Simulation summary

BaYCuTe3 in Cmcm by the study of doping limits (r2SCAN, against HSE06's band edges) => VBM-referenced Fermi energy at the hole-doping limit -0.26 eV, E<sub>C</sub> − E<sub>F</sub> at the n-type doping limit 0.37 eV